Simulation summary

| Crystal | Space group | System | Method | Frequency at which the normalised accumulated lattice thermal conductivity reaches 50% [cm^-1] | Frequency at which the normalised accumulated lattice thermal conductivity reaches 90% [cm^-1] |
|---|---|---|---|---|---|
| orthorhombic Ca1 Sn2 Te3 | Immm | temperature: 300 K | r2SCAN+rVV10 | 51 | 91 |